Simulation summary

r²SCAN gives the (013) Mo5GaC2 surface (Immm, orthorhombic) an electron work function of 3.90 eV.
r²SCAN gives the (221) CsCl-type ZrZn surface an electron work function of 3.67 eV.